crystal & case & theory & remark & piezoelectric tensor component e$_{33}$ [C/m2] & piezoelectric tensor component e$_{31}$ [C/m2] & piezoelectric tensor component e$_{15}$ [C/m2] & e31,f piezoelectric coefficient of a substrate-clamped film [C/m2] \\
\hline
wurtzite AlN with Ca on 8.33% of the cation sites and O on 8.33% of the anion sites & stress-free, one quasi-random Al44Ca4N44O4 cell, single domain & r2SCAN+rVV10 & not checked against measurements & 1.66 & -0.65 & -0.34 & -1.22 \\